When a Si dangling bond (backed by three Si) with added OH near the interface of SiO2 on Si0.75Ge0.25(001) strained to Si (0.8 Å into the Si0.75Ge0.25 from interface 2) is calculated with HSE06 hybrid DFT (remark: one site in one model; the site was built around H, so may be tight; a lower structure may be missing; its depth differs with its charge; not checked against measurements), the binding energy (positive if bound) relative to a free OH radical (charge 0 before and after) is 4.43 eV, the binding energy (positive if bound) relative to a free OH radical (Fermi level at the VBM of Si0.75Ge0.25) is 4.43 eV, the binding energy (positive if bound) relative to a free OH radical (Fermi level at mid-gap of Si0.75Ge0.25) is 4.43 eV and the binding energy (positive if bound) relative to a free OH radical (Fermi level at the CBM of Si0.75Ge0.25) is 4.19 eV.
When an In dangling bond (backed by two As and one O) with added OH near the interface of Al2O3 on In-terminated InAs(001) (0.5 Å into the InAs from interface 2, the lower cation-terminated (001) face of InAs against Al2O3) is calculated with HSE06 hybrid DFT (remark: one site in one model; a nearby site is lower; a lower state of another sort isn't counted; the site was built around H, so may be tight; a lower structure may be missing; the passivant also bonds to other atoms; not checked against measurements), the binding energy (positive if bound) relative to a free OH radical (Fermi level at the VBM of InAs) is 2.91 eV, the binding energy (positive if bound) relative to a free OH radical (Fermi level at mid-gap of InAs) is 3.03 eV and the binding energy (positive if bound) relative to a free OH radical (Fermi level at the CBM of InAs) is 3.16 eV.